Calculated properties

formula; space group; theory; remark; magnetic moment [μB per atom]
triclinic ordered LiSr0.75Ca0.25Ga0.5Al0.5N2; P-1; r2SCAN; -; 0.00
Li5InO4; Pbca; HSE06; -; 0.00
triclinic Be9Se9O37; P1; HSE06; -; 0.00
RaAcS2; I41/amd; r2SCAN; -; 0.00
cubic Sn4Fe4NbHf3; P-43m; r2SCAN; -; 0.58
BeSe; P63mc; HSE06+D3; -; 0.00
tetragonal RuNaO4; I41/a; HSE06; -; 0.00
Zn23In2O26; Amm2; r2SCAN; -; 0.00
cubic Ba25Ra7O32; Pm-3m; r2SCAN; -; 0.00
orthorhombic TaTiCuO5; Pnma; r2SCAN; -; 0.00
trigonal MgSrSbI; P3m1; r2SCAN; -; 0.00
monoclinic Ir2Rh5Ta4Hf2Sb7; C2; MS2; -; 0.00
orthorhombic W2CuO6; Immm; r2SCAN+U; -; 0.11
Sn5O6; P-1; r2SCAN; -; 0.00
orthorhombic Ag2BaSiO4; I222; r2SCAN; -; 0.00
Ni12O13; C2/m; r2SCAN+U+rVV10; -; 0.00
orthorhombic Zr24Na11N36; Pmmm; r2SCAN; -; 0.00
cubic Bi8ZnNi7Mg8; F-43m; r2SCAN+rVV10; -; 0.00
orthorhombic Ta17Sb3Se4; Cmm2; r2SCAN; -; 0.00
triclinic TaLaSrO4F2; P-1; r2SCAN; -; 0.00
monoclinic Mo3MgF20; C2/m; r2SCAN+U+rVV10; -; 0.00
orthorhombic AuNb2B3; Cmcm; r2SCAN; -; 0.00
cubic InY3N; Pm-3m; r2SCAN; -; 0.00
tetragonal Sn4ZnPt5Pd4Sc5; I-4; r2SCAN; -; 0.00
orthorhombic PaSbO4; Pna21; r2SCAN; -; 0.00
trigonal Ni3Si5P; P3m1; r2SCAN; -; 0.00
tetragonal Ta7BS2; I4/mmm; r2SCAN+rVV10; -; 0.00
Sb7Te; R3m; vdW-DF-cx; -; 0.00
tetragonal Ba9Na14K4O18; P4mm; r2SCAN+rVV10; -; 0.00
orthorhombic CrZnF7; Imma; r2SCAN+rVV10; the magnetic order is undecided; 0.11
K12OS5; P-62m; r2SCAN+rVV10; -; 0.00
rhombohedral Zr12MgCaO26; R-3; r2SCAN+rVV10; -; 0.00